With PBEsol, we obtain for FeRuPt4Ni4 (space group P4mm) (+1.5% biaxial strain in the (110) plane, other dimensions held) a density of states within about 0.2 eV of the Fermi level of 1.396 states/eV per atom, a spin polarisation near the Fermi level of -39.95 %, a largest spin moment on one atom of 2.855 μB, an energy relative to the unstrained cell of 9.355 meV/atom and a mean in-plane stress, positive in tension of 7.541 GPa. Calculations on RhCo$_7$ (space group P$\bar{6}$m2, No. 187) (+1.2% biaxial strain in the (11-20) plane) with HSE06 yield a density of states within about 0.2 eV of the Fermi level of 0.271 states/eV per atom, a spin polarisation near the Fermi level of -30.76 % and a largest spin moment on one atom of 2.140 μB.